Computed values

According to transition-state theory on rev-vdW-DF2//r2SCAN+rVV10, the reaction O-H* + Ru(dmpd)2 → O-Ru(dmpd)* + Hdmpd (Ru(dmpd)2 = bis(2,4-dimethylpentadienyl)ruthenium) at a full inhibitor layer of acetic acid (bound by AcOH + OH* → C2H3O2* + H2O; 0.7 per nm²) on methylated a-SiO₂ slab modeling SiOCH, bearing 2.8 Si-CH₃ groups and 1.4 OH groups per nm² (1.45 nm² periodic slab, gas held at 10 Pa) (remark: not checked against measurements; a higher saddle may lie on the way; from a constrained structure, not a true saddle; one patch of a glass that a learned potential made; the slab may have a lower form; the true top may be higher; with estimated vibrations) has a log10 of the net rate per site in s⁻¹ at 150 °C, ignoring competing reactions of -25.8, a log10 of the net rate per site in s⁻¹ at 250 °C, ignoring competing reactions of -21.0 and a log10 of the net rate per site in s⁻¹ at 350 °C, ignoring competing reactions of -17.8.
At the transition-state theory on r2SCAN+rVV10 level, the reaction W(CO)6 → W(CO)5* + CO on a-Si₃N₄ slab terminated by NH₂ (4.3 nm⁻²) and NH (4.3 nm⁻²) (1.16 nm² periodic slab, gas held at 10 Pa) (remark: this method missed its lab check on sticking probabilities; its edge-sharing tetrahedra may be unusually reactive; one patch of a glass that a learned potential made; the slab has a lower form; with estimated vibrations) shows a log10 of the net rate per site in s⁻¹ at 150 °C, ignoring competing reactions of -9.9, a log10 of the net rate per site in s⁻¹ at 250 °C, ignoring competing reactions of -8.1, a log10 of the net rate per site in s⁻¹ at 350 °C, ignoring competing reactions of -6.9 and a log10 of the net rate per site in s⁻¹ at 450 °C, ignoring competing reactions of -6.0.